Calculated properties

Calculations on Co17VO24 (P-3m1, No. 164) with a learned potential, quasi-harmonic to first order, on a structure that the potential relaxed and DFT didn't yield a mean linear thermal expansion at 300 K by a learned potential of 4.3 10⁻⁶/K, a mean linear thermal expansion from 300 to 1000 K by a learned potential of 5.9 10⁻⁶/K, a mean Grüneisen parameter at 300 K by a learned potential of 0.92, a thermal pressure coefficient at 300 K by a learned potential of 2.81 MPa/K, a thermal expansion along a at 300 K by a learned potential of 4.9 10⁻⁶/K and a thermal expansion along b at 300 K by a learned potential of 4.9 10⁻⁶/K.
With PET-OMat, quasi-harmonic to first order (on a structure that the potential relaxed and DFT didn't), we obtain for FeNbO4 (C2/m) a mean linear thermal expansion at 300 K by a learned potential of 4.2 10⁻⁶/K, a mean linear thermal expansion from 300 to 1000 K by a learned potential of 5.4 10⁻⁶/K and a mean Grüneisen parameter at 300 K by a learned potential of 0.79.